We ran r2SCAN+rVV10 on the etch step (*O)2SiF2 + CF3(g) → (*O)SiF2(CF3) + *O• (CF3• breaking the Si-O back bond, from the Si side) on α-quartz SiO2(0001) with 9.7 F per nm² (1.44 nm² cell) and found that its new silicon–carbon bond length in the product is 1.92 Å.